r2SCAN run on Ta6RhSb in #200 finished: average Bader volume of Ta = 16.5 Å^3, average Bader volume of Rh = 20.7 Å^3, average Bader volume of Sb = 22.1 Å^3
r2SCAN+rVV10 run on Rb2HgGa2Cl6 in #2 finished: average Bader volume of Rb = 29.1 Å^3, average Bader volume of Hg = 42.0 Å^3, average Bader volume of Ga = 15.7 Å^3, average Bader volume of Cl = 33.9 Å^3
r2SCAN+U+rVV10 run on WOI3 in P42/mnm finished: average Bader volume of W = 13.8 Å^3, average Bader volume of O = 13.6 Å^3, average Bader volume of I = 41.7 Å^3
r2SCAN+rVV10 run on K2YGaBr6 in #146 finished: average Bader volume of K = 22.7 Å^3, average Bader volume of Y = 14.7 Å^3, average Bader volume of Ga = 23.5 Å^3, average Bader volume of Br = 42.9 Å^3
r2SCAN run on TiTa2Rh5 in Pbam finished: average Bader volume of Ti = 8.8 Å^3, average Bader volume of Ta = 12.8 Å^3, average Bader volume of Rh = 17.0 Å^3
r2SCAN+U run on In3NpCl7 in #8 finished: average Bader volume of In = 32.5 Å^3, average Bader volume of Np = 18.6 Å^3, average Bader volume of Cl = 31.3 Å^3
r2SCAN run on K3AlO3 in C2/m finished: average Bader volume of K = 19.5 Å^3, average Bader volume of Al = 3.7 Å^3, average Bader volume of O = 19.3 Å^3
r2SCAN+U run on Co2ZrGe4O12 in #125 finished: average Bader volume of Co = 9.9 Å^3, average Bader volume of Zr = 9.7 Å^3, average Bader volume of Ge = 7.3 Å^3, average Bader volume of O = 13.4 Å^3